Computed values

r²SCAN predicts that Hf4Ta3WSi4 in #121 has a ρ_calc of 12.33 g/cm³, a mean NN distance of 2.699 Å, a lattice constant a of 5.350 Å, a c of 14.62 Å, an average nearest-neighbor distance around Ta (CN = 8) of 2.685 Å and an average nearest-neighbor distance around W (CN = 8) of 2.677 Å.
HSE06 gives ordered Ba0.25Ca0.75O in #65 (constrained to the BaSr3O4 lattice) a mean NN distance of 2.586 Å and a mean distance between the calcium site and the 6 closest atoms of 2.602 Å.
PBEsol gives AtCl3 in Cmc21 a calculated VBM–CBM gap of 1.2 eV.
HSE06 gives BaAuSn in P63/mmc a C33 of 47.15 GPa, a C44 of 16.93 GPa, a Poisson's ratio νH in the Hill approximation of 0.387, a polycrystalline longitudinal sound velocity of 2.715 km/s, a transverse wave speed cT in a polycrystalline solid of 1.166 km/s and a Debye characteristic temperature from elastic data of 122.8 K.
In the lab, unstrained ZnS (4H, P63mc) shows a band gap of 3.85 eV. MN15 gives 4H-ZnS ((0001) plane strained biaxially by +1.2%) a calculated VBM–CBM gap of 4.9 eV.
r²SCAN gives PbCdSn2Te4 in #10 (uniaxial strain ∥ [001]: -0.8%) a first-shell Te bond distance (max.) of 3.226 Å and an average transverse strain of 0.265 %.
PET-MAD-S 1.6 (machine-learned potential) gives Cs2TiSe3 in #63 an average volume per atom of 35 Å³/atom.
MACE-MPA-0 (machine-learned potential) predicts that Hf3CO2 in #71 (remark: without LO-TO splitting) has an ω_max(Γ) of 544 cm⁻¹.